Within LDA, Ruddlesden-Popper Ba4Hf3O10 ((001) film at -2% biaxial strain, space group Cmce) (remark: not checked against measurements) is found to have a strain energy relative to the stress-free cell of 203.9 meV per formula unit and a mean in-plane stress (positive if tensile) of -6.2 GPa.